titanium carbosilicide (space group P6₃/mmc), Ti-site Mo, lowest-energy inequivalent site | RPBE on r2SCAN geometries (remark: not checked against measurements) | solution energy (against bulk Mo and bulk Ti) 1.04 eV
wurtzite GaN (space group P63mc), In on Ga's site next to a vacancy of N, charge +2, spin 1/2, about Cs symmetry, nucleus: Ga with 4 N at 1.94 to 1.95 Å, 3.29 Å from the atom with the most spin, mean of 2 alike | r2SCAN on HSE06 geometries (remark: rough, as it's sensitive to the k-mesh; the isotropic part lacks core polarization; in a test radical the isotropic part was over 25% off the all-electron value) | isotropic ⁶⁹Ga hyperfine coupling a 17.8 MHz | axial ⁶⁹Ga hyperfine coupling b (A∥ = a + 2b) 1.81 MHz
Rh-site Ru at the coincidence interface of RhAl(110) on O-terminated α-quartz SiO₂(0001), on the most open Rh position, 1 solute per 1.25 nm², 10:6 surface-cell ratio, 0° in-plane rotation, SiO₂ under 0.9% and -1.1% strain | r²SCAN (remark: not checked against measurements; an idealized interface, with no sites tried inside the SiO2; the partner has distorted) | segregation energy from a substitutional site in bulk RhAl (negative if bound) 0.29 eV
monoclinic hafnium(IV) oxide, Sn-H pair (Sn_Hf–Hᵢ), N↑ − N↓ equivalent to 0 μB at q = +1 and 1 μB at q = 0 | DD-r2SCAN (remark: one charge is never the lowest (negative U); such values missed their lab check) | relaxation energy (charge +1, from the geometry of charge 0) 1.46 eV | Huang Rhys factor (charge +1, from the geometry of charge 0) 27 | effective phonon energy (charge +1, along the +1/0 configuration coordinate) 49 meV | relaxation energy (charge 0, from the geometry of charge +1) 1.20 eV | Huang Rhys factor (charge 0, from the geometry of charge +1) 26 | effective phonon energy (charge 0, along the +1/0 configuration coordinate) 41 meV
a-SiO₂ surface at a coverage of 4.1 OH/nm², band of the Si-O stretch of O bonded to Hf and Si (mixed with the symmetric Hf-O stretch of O bonded to Hf and Si; motion of the slab's own bonds; the higher in wavenumber of 2 such; one mode per cell) at the reacting site before the step (O)2HfCl2* + H2O → (O)2HfCl(OH)* + HCl (earlier: HfCl4 binds at O-H and loses Cl as HCl, then the grafted group loses Cl as HCl to another O-H), cell area 1.5 nm² | r2SCAN+rVV10 (remark: such values missed their lab check in r2SCAN+rVV10; one small patch, and a learned potential made the glass) | harmonic wavenumber 1121 cm-1 | harmonic wavenumber with D in place of H 1120 cm-1
amorphous mixed oxide of indium, gallium and zinc in the atomic proportions 10:1:1, O atom (bonded to 2 In, 1 Ga and 1 Zn; 2.55 Å from the defect) at interstitial H (charge -1; as H on metal; nearest metals Zn at 1.9 Å, Ga at 2.0 Å, In at 2.1 Å, In at 3.1 Å and In at 3.1 Å) | LAK on r2SCAN geometries (remark: such values missed their lab check; a learned potential made the glass; usually not the lowest form at this charge) | quadrupole coupling C_Q of ¹⁷O 3.38 MHz
a-InZnO (In:Zn = 5:1), O atom (bonded to 4 In; 3.43 Å from the defect) at interstitial H (charge -1; as H on metal; nearest metals In at 1.8 Å, In at 2.3 Å, In at 2.5 Å, In at 3.1 Å and In at 3.1 Å) | HSE06 on r2SCAN geometries (remark: such values missed their lab check; a learned potential made the glass; usually not the lowest form at this charge; includes a lasting rearrangement of the glass) | quadrupole coupling C_Q of ¹⁷O -2.27 MHz
zinc-blende GaAs (space group F-43m), O on As's site next to a vacancy of As, net spin 0 μB at charge 0 and 1 μB at charge -1 | r²SCAN (remark: one charge is never the lowest (negative U); the same atoms are lower as another defect; from an extrapolated curve; such barriers missed their lab check, and real ones can be far lower) | classical capture barrier from the configuration-coordinate curves (hole capture at charge -1) 0.38 eV